Calculated properties

When a surface Mo atom (bonded to 2 O and 10 Mo, and to S of the adsorbate; 1.0 Å below the adsorbate-free surface's top heavy atom) beside intact adsorbed HexSH on Mo(110), with half a layer of O in threefold hollows (2×1) (coverage 0.89 per nm²) is calculated with r2SCAN ΔSCF on r2SCAN+rVV10 geometries (remark: its lab check passed, but had no case like this; at best metastable, as a reacted form is lower), the core-level Mo 3d5/2 binding energy (from the Fermi level, calibrated to one measured line) is 228.37 eV, the core-level Mo 3d5/2 binding-energy shift (relative to the substrate's own line) is 0.47 eV, the initial-state part of the Mo 3d5/2 shift (relative to the substrate's own line) is 0.55 eV and the final-state (screening) part of the Mo 3d5/2 shift (relative to the substrate's own line) is -0.08 eV.